Calculated properties

Calculations on FeCo7Ni2 (P3m1) with GGA-PBEsol yield a formation energy of 0.01 eV/atom.

Calculations on Ru3Rh2CoAl6 (Immm) with MACE-MPA-0 (machine-learned potential) yield a lowest optical phonon at the zone centre (negative if imaginary) of 139.5 cm⁻¹.

With HISS, we obtain for a (100) slab of MgAg2TiSe4 (I-4) (11.8 Å film) a theoretical band gap of 2.51 eV.

Calculations on BaPdSb2 (Cmcm) with GGA-PBEsol yield a formation energy of -0.84 eV/atom.

Calculations on ZrRuAl (P-62m) with GGA-PBEsol yield a formation energy of -0.61 eV/atom.

Calculations on Mn2Sn3O8 (C2/m) with r²SCAN yield a formation energy of -1.82 eV/atom.

Calculations on a (001) slab of FeCu8 (I4/mmm) (5.3 Å film) with MACE-MPA-0 (machine-learned potential) (remark: not the ground state) yield a surface energy of 1.42 J/m2.

With HSEsol, we obtain for Sb substituting for Cr (site 2 of 2) in Cr4AuGeC2 (P-6m2) (1 in 16) a spin polarisation near the Fermi level of 4.92 % and a largest spin moment on one atom of 2.940 μB.

Calculations on a neutral Mg vacancy (next to 12 Mg) in Mg14NbGa (P-6m2) (32-atom cell) with AM05 (remark: doubtful: the average over energy may be far from the value at the Fermi level itself, and can even change the other way) yield a density of states within about 0.4 eV of the Fermi level of 0.471 states/eV per atom.

With PET-OMat-S (machine-learned potential), we obtain for Sr2Pt2Al3GaSi2 (C2) a bulk modulus of 84 GPa.

With optPBE-vdW, we obtain for substitutional Pt on the Ru site in filled skutterudite BaRu4Sb12 (1 in 8) a density of states within about 0.4 eV of the Fermi level of 0.444 states/eV per atom.

Calculations on Ni3Cu2Ga (Cmmm) with r²SCAN yield a formation energy of -0.14 eV/atom.

With r²SCAN, we obtain for a neutral S antisite on the Si site in Li2RaSiS4 (I-42m) (32-atom cell, from the pure elements) a formation energy of 5.23 eV.

With r²SCAN, we obtain for a (110) slab of Sc5CoGa4 (P4/mmm) (4.5 Å film) a mean distance to the nearest neighbour of 2.700 Å, a distance between the film's outermost nuclei of 2.818 Å and a shortest distance between two atoms of 2.355 Å.

Calculations on substitutional N on the C site in MgHf2C (R-3m) (1 in 13) with r²SCAN+SOC yield a density of states within about 0.4 eV of the Fermi level of 0.428 states/eV per atom.

Calculations on TaTiNb22 (C2/m) with GGA-PBEsol yield a density of states within about 0.4 eV of the Fermi level of 1.409 states/eV per atom, a shear modulus (Hill average) of 31.84 GPa, a Young's modulus (Hill average) of 90.21 GPa, a highest zone-centre vibration of the computed cell of 220.0 cm⁻¹, an energy of mixing from TiNb11 and TaNb11 in the Cmmm structure of -0.408 meV/atom and a Poisson's ratio (Hill average) of 0.417.

With HISS+SOC, we obtain for the (11-20) surface of RbLiGeF6 (P312) (7.8 Å film) a theoretical band gap of 6.54 eV.

With MACE-MPA-0 (machine-learned potential), we obtain for Ca2ZnNBi (P21/m) (remark: doubtful: it relaxed to a cell whose proportions differ from the given one's by over 8%) a volume of 22.8 Å³/atom.

Calculations on the (100) surface of Ba4SbTe2Br (I4/mmm) (10.3 Å film) with SCAN yield an electron affinity of 2.30 eV.

With WC, we obtain for ScPtCu (I4mm) a volume of 15.6 Å³/atom.

With r²SCAN, we obtain for BaSrSnBiO6 (F-43m) a density of states within about 0.4 eV of the Fermi level of 0.106 states/eV per atom.

Calculations on Pb8S5Se3 (Pmm2) with HLE17 yield a theoretical widest gap near the Fermi level of 1.231 eV and a theoretical gap between filled and empty levels of 1.231 eV.

With r²SCAN, we obtain for a (11-20) slab of Ga4AlPSb4 (R3m) (6.4 Å film) an ionization potential of 5.04 eV.

With HSE, we obtain for substitutional Co on the Sn site in Cu2HgSnTe4 (I-42m) (1 in 4) (remark: doubtful: the moment doesn't fit the electron count, so bands are partly filled on this k-mesh) a theoretical gap between filled and empty levels of 0.000 eV, a net spin moment of the cell of 2.75 μB and a largest spin moment on one atom of 2.422 μB.